Computed values

| Crystal | Space group | Case | Theory | Result |
|---|---|---|---|---|
| wurtzite InP | P63mc | - | r2SCAN+rVV10 and r2SCAN | k²_max (thickness-shear mode) 0.2 %; highest e31,f under substrate clamping 0.12 C/m2; energy harvesting figure of merit in the optimum orientation 0.1 GPa |
| cuprous chromite | P6₃/mmc | at 600 K | r2SCAN+U | 100 × F_cubic/F_harmonic at classical thermal displacements 23; 100 × τ_4ph⁻¹/τ_total⁻¹ for heat-carrying modes 22; percentage contribution of tunneling to thermal conductivity 1 |